DFT results

## monoclinic (P21/c) ZrO2 with Y on 3.12% of the cation sites and Nb on 3.12% of the cation sites, stress-free, one quasi-random Zr30YNbO64 cell
r²SCAN+rVV10 results
mean Born effective charge of Y: 3.99 e
mean Born effective charge of Zr: 5.31 e
mean Born effective charge of Nb: 6.25 e
mean Born effective charge of O: -2.65 e

## La-doped wurtzite AlN with La on 8.33% of cation sites, stress-free, one quasi-random Al44La4N48 cell
r²SCAN+rVV10 results
mean Born effective charge of Al (perpendicular to c): 2.57 e
mean Born effective charge of Al (along c): 2.72 e
mean Born effective charge of La (perpendicular to c): 3.83 e
mean Born effective charge of La (along c): 3.86 e
mean Born effective charge of N (perpendicular to c): -2.68 e
mean Born effective charge of N (along c): -2.81 e

## O/TiN(111) (1 ML in bulk-continuation N sites, 1/3 of the O present as OH), In atom (bonded to 3 C, and to O of the surface) of intact adsorbed InMe3, coverage 1.08 per nm²
RPBE ΔSCF on r²SCAN+rVV10 geometries results
remark: its lab check passed, but had no case like this; an idealized termination; its calibration, in a metal, may not carry over; the hole is probably overscreened in this small cell
core-level In 3d5/2 binding energy (from the Fermi level, calibrated to one measured line): 444.36 eV

## aqueous Ge-O scission with NH3 as the etching species (Ge(OH)3-OGe(OH)3 cluster for GeO2), 3 further explicit waters, etchant at 1 mol/L, associative path
ωB97M-V/SMD//B3LYP-D4 results
remark: this method missed its lab check
electronic energy of the reactant complex relative to the separated reactants: -70.2 kJ/mol
electronic energy of the first transition state relative to the separated reactants (Ge-N forms): -51.8 kJ/mol
electronic energy of the first intermediate relative to the separated reactants (adduct): -86.8 kJ/mol
electronic energy of the second transition state relative to the separated reactants (Ge-O forms): -50.1 kJ/mol
electronic energy of the second intermediate relative to the separated reactants (adduct): -66.0 kJ/mol
electronic energy of the third transition state relative to the separated reactants (2 H transfers): -28.4 kJ/mol